crystal; functional; remark; thermochemical threshold at 0 K [eV]
the gas-phase ion-pair formation e⁻ + TiHCl2 → TiHCl⁺ + Cl⁻ + e⁻; CCSD(T)//ωB97X-D3(BJ); not checked against measurements; 9.03
gas-phase dissociative electron attachment e⁻ + ZrCpBr → ZrBr⁻ + Cp; PBE0-D3(BJ)//ωB97X-D3(BJ); not checked against measurements; 3.94
the gas-phase dissociative electron attachment e⁻ + TiMeCl → TiCl⁻ + CH3; CCSD(T)//ωB97X-D3(BJ); not checked against measurements; 1.55
the gas-phase dissociative ionization e⁻ + Hf(NMe2)(OH)3 → Hf(NMe2)(OH)2⁺ + OH + 2 e⁻; B2GP-PLYP-D3(BJ)//ωB97X-D3(BJ); not checked against measurements; 11.58